Calculated properties

crystal & symmetry & system & functional & remark & formation energy E$_f$ [eV] \\
\hline
SrNi$_2$Sb$_2$ & P4/nmm & neutral missing Sr atom, 30-atom supercell, referenced to the pure elements & DFT-PBEsol & - & 3.50 \\
FePd6Zn5 & C2/m & neutral Zn vacancy (next to 8 Pd and 4 Zn), 24-atom cell, from the pure elements & DFT-PBEsol & - & 1.75 \\
ordered Hf$_{0.25}$Zr$_{0.5}$Ti$_{0.25}$O$_2$ & C2/m & neutral Ti on the Zr site, 36-atom supercell, referenced to the pure elements & DFT-PBEsol & - & 1.04 \\
Zr$_4$Ru & I4/m & neutral missing Ru atom, supercell size: 25 atoms, chemical potential limit: Ru-rich & r²SCAN+rVV10 & doubtful: it includes the strain energy of another functional's geometry & 2.21 \\
HfTeH$_2$ & R3m & neutral missing H atom (site 1 of 2), 64-atom supercell, referenced to the pure elements & DFT-r2SCAN & - & 0.25 \\
PbCd$_5$S$_2$Se$_4$ & Cm & neutral missing Se atom (site 2 of 4), 36-atom supercell, referenced to the pure elements & DFT-r2SCAN & - & 3.22 \\
W3Ge & Pm-3n & neutral H interstitial, 32-atom cell, W-rich & DFT-r2SCAN & - & 1.36 \\
K$_2$NaInSb$_2$ & Cmce & neutral missing Sb atom (4-fold site), 24-atom supercell, referenced to the pure elements & DFT-PBEsol & doubtful & 1.82 \\
Ti2Ta4Nb & P-1 & neutral Ta-on-Nb antisite, 35-atom cell, from the pure elements & DFT-r2SCAN & - & 0.07 \\
ZrMoS$_2$Te$_2$ & P3m1 & neutral missing S atom (next to 3 Zr), 24-atom supercell, referenced to the pure elements & r²SCAN-L & doubtful: it includes the strain energy of another functional's geometry & 3.20 \\
ordered W$_{0.5}$Mo$_{1.5}$N & P-4m2 & neutral missing Mo atom (site 2 of 3), 24-atom supercell, referenced to the pure elements & mBEEF & doubtful: it includes the strain energy of another functional's geometry & 1.24 \\
CaIrGaAl & R3m & neutral missing Ga atom, 52-atom supercell, referenced to the pure elements & AM05 & doubtful: it includes the strain energy of another functional's geometry & 1.94 \\
K$_2$Mn$_3$S$_4$ & P2/c & neutral H interstitial, 36-atom supercell, referenced to the pure elements & DFT-r2SCAN & not the ground state & 0.60 \\
NiAu$_2$Sb$_6$ & P-31m & neutral interstitial Sb, 27-atom supercell, referenced to the pure elements & DFT (LDA) & doubtful: it includes the strain energy of another functional's geometry & 0.26 \\
CsPd$_2$F$_5$ & C2/c & neutral missing F atom (site 2 of 2), 32-atom supercell, referenced to the pure elements & DFT-PBEsol & - & 2.64 \\
La$_2$Cd$_2$PSbO$_2$ & P4mm & neutral missing La atom (site 1 of 2), 32-atom supercell, referenced to the pure elements & DFT-HSE06 & doubtful: it includes the strain energy of another functional's geometry & 7.46 \\
ordered GeSb$_2$S$_{0.5}$Te$_{3.5}$ & Cm & neutral H interstitial, 42-atom supercell, referenced to the pure elements & DFT-HSE06 & doubtful: it includes the strain energy of another functional's geometry & 0.31 \\
NiAl & I41/amd & neutral O interstitial, 36-atom cell, Ni-rich & SOGGA & doubtful: it includes the strain energy of another functional's geometry & -0.56 \\
Y2AgCu4Ga3 & P-4m2 & neutral Ga-on-Y antisite, 30-atom cell, from the pure elements & BEEF-vdW & doubtful: it includes the strain energy of another functional's geometry & 2.74 \\
ordered In$_{0.25}$Ga$_{0.75}$P$_{0.5}$As$_{0.5}$ & P3m1 & neutral missing P atom (next to 1 Ga and 3 In), 32-atom supercell, referenced to the pure elements & DFT-HSE06 & doubtful: it includes the strain energy of another functional's geometry & 2.44 \\
La$_5$AgS$_8$ & I-4 & neutral missing S atom (site 1 of 2), 28-atom supercell, referenced to the pure elements & SCAN+rVV10 & doubtful: it includes the strain energy of another functional's geometry & 3.21 \\
CoC$_4$N$_2$H$_4$Cl$_2$ & - & neutral C on the Cl site in a sheet, 26-atom supercell, referenced to the pure elements & r²SCAN+rVV10 & doubtful: the reference from which the result counts may be unsound & 4.90 \\
ordered Mg$_{0.25}$Cd$_{0.5}$Zn$_{0.25}$S & R3m & neutral missing S atom (next to 3 Mg and 1 Zn), 32-atom supercell, referenced to the pure elements & DFT-HSE06 & doubtful: it includes the strain energy of another functional's geometry & 4.31 \\
CsAgC$_2$ & P4$_2$/mmc & neutral O interstitial, 32-atom supercell, referenced to the pure elements & DFT-r2SCAN & - & -1.74 \\
ordered Mg$_{0.125}$Cd$_{0.5}$Zn$_{0.375}$O & P3m1 & neutral interstitial O, 48-atom supercell, referenced to the pure elements & MACE-MPA-0 (machine-learned potential) & - & 0.83 \\
HfNi4Si2 & P42/mnm & neutral Ni vacancy, 28-atom cell, from the pure elements & DFT-PBEsol & - & 1.93 \\
ZrCo$_3$Si$_2$ & P6/mmm & neutral missing Co atom, 36-atom supercell, referenced to the pure elements & DFT-PBEsol & - & 2.16 \\
Ti5Rh3 & P63/mcm & neutral Ti vacancy (8-fold site), 32-atom cell, Ti-rich & optPBE-vdW & - & 1.07 \\
RhHg$_2$ & P4/mmm & neutral missing Rh atom, supercell size: 24 atoms, chemical potential limit: Rh-rich & MS1 & doubtful: it includes the strain energy of another functional's geometry & 0.61 \\
Sr$_6$IrRh & Amm2 & neutral missing Sr atom (site 3 of 4), 24-atom supercell, referenced to the pure elements & DFT-r2SCAN & - & 1.30 \\
Bi$_3$PS$_3$ & P2$_1$/m & neutral missing Bi atom (next to 3 P and 3 S), 28-atom supercell, referenced to the pure elements & PET-OMat-S (machine-learned potential) & - & 2.87 \\
HfTi$_2$Zn$_3$ & P4/mmm & neutral Zn on the Ti site, 24-atom supercell, referenced to the pure elements & r²SCAN+SOC & - & 0.63 \\